Q: What does r²SCAN+rVV10 give for a gain peak (mostly the symmetric Ge-H stretch of GeH3 bonded to Ge) in the infrared difference spectrum (after less before, reacting groups only, field normal to the surface, 20 cm-1 line width) of the step GeH4(g) → GeH3* + H* (at two bonded surface atoms (bare Ge and bare Ge)) on otherwise H-covered Ge(110) (1.4 nm² cell) (remark: not checked against measurements; this method's intensities are noisy on Si and Ge, and weak ones by twofold or more; the product may have lower forms)?
A: The IR band strength gained per cell, quoted for a single line with the same peak height is 44 km/mol.

Task: estimate the r²SCAN+rVV10 result for a gain peak (mostly the N-H stretch of hydrogen-bonded NH2 bonded to two Si) in the infrared difference spectrum (after less before, reacting groups only, field normal to the surface, 20 cm-1 line width) of the step N-H* + MoCl5 → N-MoCl4* + HCl on β-Si3N4(0001) with 6.0 NH2 and 6.0 NH per nm² (1.5 nm² cell) (remark: not checked against measurements; the product may have lower forms).
Answer: IR band strength gained per cell, quoted for a single line with the same peak height 89 km/mol

Q: What does r²SCAN+rVV10 give for a gain peak (mostly the antisymmetric C-H stretch of CH3 bonded to N; the higher in wavenumber of 2 such) in the infrared difference spectrum (after less before, reacting groups only, field normal to the surface, 20 cm-1 line width) of the step O-H* + HfCp(NMe2)3 → O-Hf(C5H5)(NMe2)2* + HNMe2 on α-cristobalite SiO2(101) with a single-silanol density of 4.9 nm⁻² (cell covering 1.6 square nanometres) (remark: not checked against measurements; the product may have lower forms)?
A: The IR band strength gained per cell, quoted for a single line with the same peak height is 4.7 km/mol.

Q: What does r²SCAN+rVV10 give for a gain peak (mostly the antisymmetric Ge-H stretch of GeH3 bonded to Ge) in the infrared difference spectrum (after less before, reacting groups only, field normal to the surface, 20 cm-1 line width) of the step GeH4(g) → GeH3* + H* (at the two atoms of one dimer (bare Ge and bare Ge)) on otherwise H-covered Si(001)-2×1 (2.4 nm² cell) (remark: not checked against measurements; this method's intensities are noisy on Si and Ge, and weak ones by twofold or more; the product may have lower forms)?
A: The IR band strength gained per cell, quoted for a single line with the same peak height is 27 km/mol.

Q: What does r²SCAN+rVV10 give for a gain peak (mostly the C-H stretch of CH3 bonded to N; the lower in wavenumber of 2 such) in the infrared difference spectrum (after less before, reacting groups only, field normal to the surface, 20 cm-1 line width) of the step SiMe3(NMe2) → SiMe3* + NMe2* on m-HfO2(-111) surface without adsorbates (cell covering 1.3 square nanometres) (remark: not checked against measurements; the product may have lower forms)?
A: The IR band strength gained per cell, quoted for a single line with the same peak height is 9.6 km/mol.

Q: What does r²SCAN+rVV10 give for a gain peak (mostly the O-H stretch of OH bonded to two Al; the higher in wavenumber of 2 such) in the infrared difference spectrum (after less before, reacting groups only, field normal to the surface, 20 cm-1 line width) of the step O-H* + O-HfCl3* → (O)2HfCl2* + HCl (earlier: HfCl4 binds at O-H and loses Cl as HCl) on hydroxylated alpha-Al2O3 (0001) carrying 15.3 × 10¹⁴ bridging OH/cm² (cell covering 1.4 square nanometres) (remark: not checked against measurements; the product may have lower forms)?
A: The IR band strength gained per cell, quoted for a single line with the same peak height is 22 km/mol.

Task: estimate the r²SCAN+rVV10 result for a gain peak (mostly the umbrella of CH3 bonded to C) in the infrared difference spectrum (after less before, reacting groups only, field normal to the surface, 20 cm-1 line width) of the step EtSH → SEt* + H* (EtSH dissociates at a bond to H) on bare Co(0001) (0.8 nm² cell) (remark: not checked against measurements; the product may have lower forms).
Answer: IR band strength gained per cell, quoted for a single line with the same peak height 1.1 km/mol

Q: What does r²SCAN+rVV10 give for a gain peak (mostly the antisymmetric N-C stretch of CH3 bonded to N) in the infrared difference spectrum (after less before, reacting groups only, field normal to the surface, 20 cm-1 line width) of the step N-H* + Hf(NMe2)4 → N-Hf(NMe2)3* + HNMe2 on saturated AlN(10-10) with one Al–NH2 bond per topmost Al and one N–H bond per topmost N (cell covering 0.9 square nanometres) (remark: not checked against measurements; noisy force constants; the product may have lower forms)?
A: The IR band strength gained per cell, quoted for a single line with the same peak height is 18 km/mol.